Calculated properties

| Crystal | Symmetry | Method | Result |
|---|---|---|---|
| Bi6WO12 | R-3 | DFT (r2SCAN) | formation energy -1.54 eV per atom |
| CoRu₃ | P6̄m2 | DFT (r2SCAN) | bulk modulus 291 GPa |
| HfZrC(311̄) | C2/m | DFT (PBEsol) | surface energy 1.99 J/m² |
| CuFe₂GaTe₄ | I4̄2m | r2SCAN+rVV10 | shear modulus 20 GPa; Young's modulus 53 GPa |
| Mn₂Pd₃(011) | Cmmm | DFT (r2SCAN) | work function 4.19 eV |
| SrAg₆Ge₂ | P4/mmm | DFT (r2SCAN) | bulk modulus 78 GPa |
| Ti3PtN | Pm-3m | DFT (r2SCAN) | density 8.62 g/cm³; energy above competing phases 18 meV/atom; cohesive energy 6.24 eV/atom; states at Fermi level 0.45 per eV per atom |
| MgCdTe₂ | P4̄m2 | DFT (r2SCAN) | net magnetic moment 0.00 μB per atom |